{"formula": "clean (110) surface of molybdenum", "case": "surface Mo atom (bonded to 10 Mo, and to C and S of the adsorbate; 0.1 Å above the adsorbate-free surface's top heavy atom) beside reacted COS (split into CO (on Mo) and S (on Mo)), areal coverage of 0.89 per square nanometer", "xc": "RPBE ΔSCF on r2SCAN+rVV10 geometries", "remark": "its lab check passed, but had no case like this; other products may be lower", "EB(Mo 3d5/2) (EF = 0, calibrated to one experimental line) [eV]": 227.86, "Mo 3d5/2 relative binding energy (substrate line set to zero) [eV]": -0.03}